DFT results

We ran r²SCAN on Pt2La6N (P21/c, #14) and found that its computed energy gap is 0.00 eV. When GaCd2AgO4 (I-42m, #121) is calculated with HSE06, the computed energy gap is 1.08 eV. When BaSiTeO6 (P312, #149) is calculated with HSE06, the computed energy gap is 5.29 eV. We ran r²SCAN+rVV10 on CdI2-type PdTe2 (no spin) and found that its computed energy gap is 0.00 eV. As measured, PdTe2 (C6, P-3m1) has a band gap of 0 eV (a metal, no gap).